Calculations on Ba₅Nb₂O₉ (I4/mmm, No. 139) with r2SCAN meta-GGA (remark: the magnetic order is undecided) yield a highest magnetic moment on any atom of 0.31 μB, a volume magnetization μ0M of 0.00 T, a magnitude of the spin polarization at the Fermi level of 0.00 % and an energetic preference for ferromagnetism over the lowest-lying alternative ordering of -4 meV per magnetic atom.

Calculations on Nb₂VO₄ (Pbcn, No. 60) with r2SCAN+U yield a highest magnetic moment on any atom of 2.22 μB, a volume magnetization μ0M of 0.00 T and an energetic preference for ferromagnetism over the lowest-lying alternative ordering of -80 meV per magnetic atom.

With r2SCAN+U, we obtain for FeGaF₆ (R3̄, No. 148) a highest magnetic moment on any atom of 4.12 μB, a volume magnetization μ0M of 0.00 T and an energetic preference for ferromagnetism over the lowest-lying alternative ordering of -4 meV per magnetic atom.

Calculations on MnFeSi₃ (P4̄c2, No. 116) with r2SCAN meta-GGA yield a highest magnetic moment on any atom of 2.04 μB, a volume magnetization μ0M of 0.19 T, a magnitude of the spin polarization at the Fermi level of 100 % and an energetic preference for ferromagnetism over the lowest-lying alternative ordering of 36 meV per magnetic atom.